First-principles data

Calculations on orthorhombic manganese phosphide(100) surface (Pnma) (film 7.8 angstroms in thickness) with PBE yield a DOS near E<sub>F</sub> (about ±0.2 eV) of 0.668 states/eV per atom, a spin polarization P close to the Fermi level of -14.39 % and a maximum local spin moment of 2.426 μ_B.
Calculations on L10 NiCu with LDA (remark: doubtful) yield a DOS near E<sub>F</sub> (about ±0.2 eV) of 1.083 states/eV per atom.
Calculations on VAuZn<sub>2</sub>(110) surface (P4/mmm) (film 5.8 angstroms in thickness) with PBEsol yield a DOS near E<sub>F</sub> (about ±0.2 eV) of 0.594 states/eV per atom.
Calculations on the (11-20) surface of CoCuSi4 (R-3m) (3.8 Å film) with PBEsol (remark: doubtful) yield a DOS near E<sub>F</sub> (about ±0.2 eV) of 0.391 states/eV per atom.
Calculations on InGaSe<sub>2</sub>(110) surface (P4/mmm) (film 5.8 angstroms in thickness) with vdW-DF-C09 yield a DOS near E<sub>F</sub> (about ±0.2 eV) of 0.403 states/eV per atom.
With PBE, we obtain for a (10-11)-oriented film of nickel subsulfide (roughly 8 Å in thickness, outermost Ni sites occupied by Cr) a DOS near E<sub>F</sub> (about ±0.2 eV) of 0.588 states/eV per atom, a spin polarization P close to the Fermi level of 10.73 % and a maximum local spin moment of 3.170 μ_B.
With PBE, we obtain for a (001)-oriented film of AuSn<sub>4</sub> (roughly 10 Å in thickness, outermost Sn sites occupied by Ga) a DOS near E<sub>F</sub> (about ±0.2 eV) of 0.498 states/eV per atom.
Calculations on the (110) surface of LaPtGe (I41md) (6.1 Å film) with WC yield a DOS near E<sub>F</sub> (about ±0.2 eV) of 0.716 states/eV per atom.
With PBE, we obtain for a (111)-oriented film of NiTi<sub>2</sub> (roughly 10 Å in thickness, outermost Ti sites occupied by Ta) a DOS near E<sub>F</sub> (about ±0.2 eV) of 1.634 states/eV per atom, a spin polarization P close to the Fermi level of 9.31 % and a maximum local spin moment of 0.349 μ_B.
Calculations on IrPtO<sub>4</sub>(100) surface (P-42<sub>1</sub>m) (film 9.1 angstroms in thickness) with LDA yield a DOS near E<sub>F</sub> (about ±0.2 eV) of 0.595 states/eV per atom.
With LDA, we obtain for a sheet of PtPI (P3m1) (2 layers) a DOS near E<sub>F</sub> (about ±0.2 eV) of 0.434 states/eV per atom.
Calculations on the (11-20) surface of Al2CS (R-3m) (4.8 Å film) with PBE yield a DOS near E<sub>F</sub> (about ±0.2 eV) of 0.260 states/eV per atom.